Simulation summary

With HSE06-D3(BJ)//r2SCAN+rVV10, we obtain for a neutral S atom on N's site in clean GaN (10-10) (slab model with a 1.32 nm² lateral cell) (remark: r2SCAN+rVV10 missed its lab check; the reference has a trapped carrier, so it depends on that one's depth) an E_seg (layer 6 → top layer), negative if favorable of -2.76 eV, an E_seg (layer 6 → layer 2), negative if favorable of -0.83 eV, a ΔE_seg(L6→L3), negative for favourable segregation of -0.76 eV and a segregation energy to the 4th atomic layer from the 6th (negative = energetically favored) of -0.25 eV. Calculations on a neutral S atom on Si's site in Si(110) surface with H termination (slab model with a 1.25 nm² lateral cell) with rev-vdW-DF2//r2SCAN+rVV10 (remark: r2SCAN+rVV10 missed its lab check; includes a rearrangement of the surface) yield an E_seg (layer 6 → top layer), negative if favorable of -0.36 eV. Calculations on a neutral B atom on Ge's site in Ge(110) surface with Cl termination (slab model with a 1.36 nm² lateral cell) with RPBE//r2SCAN+rVV10 (remark: r2SCAN+rVV10 missed its lab check; includes the strain of a crowded layer) yield an E_seg (layer 6 → top layer), negative if favorable of -0.54 eV, an E_seg (layer 6 → layer 2), negative if favorable of -0.25 eV, a ΔE_seg(L6→L3), negative for favourable segregation of -0.09 eV, a segregation energy to the 4th atomic layer from the 6th (negative = energetically favored) of -0.07 eV and a segregation energy from the sixth atomic layer to the top atomic layer, with that site's Cl gone to the gas as ½ Cl2 (negative if favourable) of 0.65 eV. Calculations on a neutral Mg atom on Ga's site in bare (10-10) face of GaN with +3.0% strain parallel to the surface (slab model with a 1.40 nm² lateral cell) with r2SCAN+rVV10 (remark: this method missed its lab check; a carrier lies partly on the slab's underside; its electronic state is in doubt; may include the trapping of the dopant's carrier) yield an E_seg (layer 6 → top layer), negative if favorable of -1.03 eV, an E_seg (layer 6 → layer 2), negative if favorable of 0.02 eV, a ΔE_seg(L6→L3), negative for favourable segregation of -0.41 eV and a segregation energy to the 4th atomic layer from the 6th (negative = energetically favored) of -0.08 eV. With rev-vdW-DF2//r2SCAN+rVV10, we obtain for a neutral Mg atom on In's site in clean InN (10-10) (slab model with a 1.61 nm² lateral cell) (remark: r2SCAN+rVV10 missed its lab check; may include the trapping of the dopant's carrier) an E_seg (layer 6 → top layer), negative if favorable of -0.55 eV, an E_seg (layer 6 → layer 2), negative if favorable of 0.08 eV, a ΔE_seg(L6→L3), negative for favourable segregation of -0.11 eV and a segregation energy to the 4th atomic layer from the 6th (negative = energetically favored) of 0.09 eV. Calculations on a neutral As atom on Si's site in H-covered Si(110) (1.25 nm² cell) with RPBE//r2SCAN+rVV10 (remark: r2SCAN+rVV10 missed its lab check) yield an E_seg (layer 6 → top layer), negative if favorable of 0.42 eV, an E_seg (layer 6 → layer 2), negative if favorable of 0.11 eV, a ΔE_seg(L6→L3), negative for favourable segregation of 0.04 eV, a segregation energy to the 4th atomic layer from the 6th (negative = energetically favored) of 0.00 eV and a segregation energy from the sixth atomic layer to the top atomic layer, with that site's H gone to the gas as ½ H2 (negative if favourable) of -1.08 eV. With ωB97M-V//r2SCAN+rVV10, we obtain for a neutral Si atom on Ge's site in Ge(110) surface with H termination (slab model with a 1.36 nm² lateral cell) (remark: r2SCAN+rVV10 missed its lab check) an E_seg (layer 6 → top layer), negative if favorable of -0.15 eV, an E_seg (layer 6 → layer 2), negative if favorable of -0.01 eV, a ΔE_seg(L6→L3), negative for favourable segregation of 0.00 eV and a segregation energy to the 4th atomic layer from the 6th (negative = energetically favored) of 0.00 eV. With r2SCAN+rVV10, we obtain for a neutral O atom on N's site in clean GaN(10-10), strained by +3.0% in its plane (1.40 nm² cell) (remark: this method missed its lab check; may include the trapping of the dopant's carrier) an E_seg (layer 6 → top layer), negative if favorable of -1.53 eV, an E_seg (layer 6 → layer 2), negative if favorable of -0.32 eV and a ΔE_seg(L6→L3), negative for favourable segregation of -0.52 eV.